DFT results

r²SCAN predicts that hexagonal Th₅CSb₃ in No. 193 has a volume per atom of 27.0 Å^3/atom.

r²SCAN gives chalcopyrite CdSnP₂ in No. 122 a bulk modulus of 65 GPa.

r²SCAN predicts that the (1 0 1) face of orthorhombic Sc₃IrSi₃ in No. 62 has a specific surface energy of 1.59 J/m2.

Ziman's formula (on r²SCAN's electron-phonon coupling, with PBEsol's spin-orbit correction) predicts that Lu3S4 in I4/mmm has a (1/ρ)(dρ/dT) of the phonon-limited resistivity at room temperature in r2SCAN with any SOC correction of 0.369 % per K.

r²SCAN predicts that cubic Pd₃Se₄ in No. 227 has a formation enthalpy of -0.33 eV per atom.

r²SCAN+rVV10 predicts that monoclinic Nd₄GaTe₃ in No. 13 (remark: 4f moments left out) has a magnetization M of 0.00 μ_B/atom.

r²SCAN predicts that BaH(OH) in Pnma has an electronic dielectric permittivity εel (r2SCAN meta-GGA) of 3.52.

r²SCAN gives orthorhombic Y₃Co₂Ge₃ in No. 63 a bulk modulus of 98 GPa.

r²SCAN predicts that NiRh2 in Immm has a density of 11.40 g/cm³, a formation energy with respect to competing phases of 41 meV/atom, a cohesive energy per atom of 5.14 eV per atom and a density of states at the Fermi level of 1.39 per eV per atom.

strained cells' stresses (r²SCAN+rVV10) gives Ga4Se3S in P63mc (temperature: 900, carriers: electrons, doping: 19) a longitudinal modulus M passed to AMSET of 60 GPa.

HSE06 gives trigonal Mg₂ZnO₃ in No. 164 a calculated minimum vertical gap between the valence and conduction bands of 5.14 eV.

HSE06+D3 predicts that trigonal Y₂TeS₂ in No. 164 has a formation enthalpy of -2.19 eV per atom.